Simulation summary

Ca2Fe3Sb(PO4)6 [R3] / r2SCAN+U / valence band effective density of states Nv at 300 K 8.5e+19 per cm³ / spacing between the uppermost valence band and the next one of like spin 0.21 eV / E_VBM − E_VBM(opposite spin) 0.06 eV
MnMoO3(SeO3)·H2O [P-1] / r2SCAN+U / valence band effective density of states Nv at 300 K 2.4e+20 per cm³ / spacing between the uppermost valence band and the next one of like spin 0.64 eV / E_VBM − E_VBM(opposite spin) 0.30 eV